First-principles data

r2SCAN+rVV10 gives the hexagonal cadmium selenide (10$\bar{1}$0)/orthorhombic aluminum tantalate (010) interface a work of interfacial separation of 0.60 J/m², a shortest interfacial contact distance of 2.33 angstrom and an interface dipole potential step ΔV of 0.45 eV.

r2SCAN+rVV10 gives the cubic zinc telluride (110)/orthorhombic lanthanum yttrium oxide (001) interface a work of interfacial separation of 1.24 J/m² and a shortest interfacial contact distance of 1.94 angstrom.

r2SCAN+rVV10 gives Im-3m Nb(110) on Fm-3m Co2MnSi(110) a work of interfacial separation of 4.60 J/m², a shortest interfacial contact distance of 2.54 angstrom and a contact potential difference (CPD) of 0.00 eV.

r2SCAN+rVV10 gives 2L-In$_2$Te$_5$ (SG 15) (remark: this method failed a lab check: work of separation) an interlayer separation energy of 0.285 J/m².

r2SCAN+rVV10 gives Cmcm ZrSi2(010) on Fm-3m ThGe(100) a work of interfacial separation of 2.47 J/m², a shortest interfacial contact distance of 2.54 angstrom and a contact potential difference (CPD) of 1.26 eV.

r2SCAN+rVV10 gives the trigonal dititanium oxide (10$\bar{1}$0)/tetragonal nickel fluoride (100) interface (remark: this method failed a lab check: work of separation) a work of interfacial separation of 2.39 J/m².

r2SCAN+rVV10 predicts that P-4m2 AlInAs2(100) [zincblende (110)] on P21/c La2SiO5(10-1) has a work of interfacial separation of 1.25 J/m², a shortest interfacial contact distance of 1.79 angstrom and an interface dipole potential step ΔV of 1.70 eV.

r2SCAN+rVV10 predicts that the orthorhombic iron diselenide (101)/tetragonal InGaAs$_2$(001) [zincblende (100)] interface has a work of interfacial separation of 0.90 J/m², a shortest interfacial contact distance of 2.50 angstrom and an interface dipole potential step ΔV of 0.32 eV.

r2SCAN+rVV10 predicts that the cubic tin telluride (110)/rhombohedral calcium cyanamide (01$\bar{1}$2) interface has a work of interfacial separation of 0.37 J/m², a shortest interfacial contact distance of 2.40 angstrom and an interface dipole potential step ΔV of 0.99 eV.

r2SCAN+rVV10 predicts that the cubic scandium monosulfide (100)/cubic tetrairon nitride (100) interface has a work of interfacial separation of 2.21 J/m², a shortest interfacial contact distance of 2.55 angstrom and a contact potential difference (CPD) of -1.44 eV.

r2SCAN+rVV10 predicts that P63mc CdS(10-10) on P21/c HfO2(11-1) has a work of interfacial separation of 0.80 J/m², a shortest interfacial contact distance of 2.36 angstrom and an interface dipole potential step ΔV of 0.63 eV.

r2SCAN+rVV10 gives the rhombohedral KPrO$_2$(0001)/tetragonal lanthanum oxytelluride (101) interface a work of interfacial separation of 1.06 J/m², a shortest interfacial contact distance of 2.49 angstrom and an interface dipole potential step ΔV of -2.94 eV.

r2SCAN+rVV10 predicts that P63/mmc RhTe(10-10) on Fm-3m LaMg3(100) has a work of interfacial separation of 2.19 J/m², a shortest interfacial contact distance of 2.68 angstrom and a contact potential difference (CPD) of 1.60 eV.

r2SCAN+rVV10 gives the tetragonal TiAlN$_2$(001) [rock salt (100)]/cubic calcium(100) interface a work of interfacial separation of 0.84 J/m², a shortest interfacial contact distance of 2.79 angstrom and a contact potential difference (CPD) of -1.20 eV.

r2SCAN+rVV10 gives lead(111)/α-MoB-type tungsten monoboride (112) a work of separation (WoS) of 1.46 J/m², a metal–substrate work of adhesion W$_a$ (not exceeding 2σ_metal) of 0.93 J/m², an angle of contact of 0 deg and an interfacial distance of 2.30 angstrom.

r2SCAN+rVV10 gives platinum(111)/wurtzite-type gallium nitride (10$\bar{1}$0) (remark: this method failed its lab check) a work of separation (WoS) of 2.39 J/m², a metal–substrate work of adhesion W$_a$ (not exceeding 2σ_metal) of 2.39 J/m² and an angle of contact of 82 deg.